Calculated properties

Formula, Symmetry, System, Theory, Result
Zr5Si3B, "P6_3/mcm, #193", spin-orbit: if heavy, "phonons alone in r²SCAN, at 300 K", phonon-limited electrical resistivity at room temperature 109.10 μΩ cm; 300 K mean free path of conduction electrons 2.1 nm
Cs2CuNbTe4, "C2, #5", -, r2SCAN, total magnetic moment per atom 0.00 μB per atom
Zr8Ta3SbO26, "C2, #5", -, r2SCAN, bulk modulus B 205 GPa
Ba12PdAu6, R-3, -, r2SCAN, shear modulus G 7 GPa; elastic modulus (E) 19 GPa
CuPtGe2O7, "C2/m, #12", -, r²SCAN+U, maximum local magnetic moment 0.61 μB; saturation magnetization 0.00 T; energy gain of the FM state over the most stable alternative spin configuration -45.4 meV per magnetic atom
ErCo2B2, "I4/mmm, #139", -, r2SCAN, enthalpy of formation -0.56 eV/atom
IrOs2Te6, "Pnma, #62", -, r2SCAN, shear modulus G 64 GPa; elastic modulus (E) 161 GPa
MoON, "P-6m2, #187", start: PBEsol, G₀W₀@PBEsol, inelastic lifetime τ of 2 eV electrons from PBEsol-based G0W0 5.0 fs; electron IMFP at 2 eV from PBEsol-based G0W0 2.4 nm; G0W0/PBEsol hot-hole lifetime at 2 eV 9.7 fs; hole inelastic mean free path at 2 eV (G0W0 on top of PBEsol) 4.6 nm; electron IMFP at 5 eV from PBEsol-based G0W0 1.1 nm
Sr3CaMn2O8 (001) surface, "P4mm, #99", -, r²SCAN+U, surface energy γ 0.66 J/m^2
VFeAl4, "P4/mmm, #123", -, r2SCAN, enthalpy of formation -0.23 eV/atom
MoIrPt, "Imm2, #44", -, r2SCAN, total magnetic moment per atom 0.00 μB per atom
TiNb2, P-3m1, -, r²SCAN+rVV10, enthalpy of formation 0.03 eV/atom